tetragonal ZnTl2GeSe4 in I-42m by r2SCAN+rVV10 => electron mass (in the ab plane) 0.45 m_e, electron mass (along c) 0.34 m_e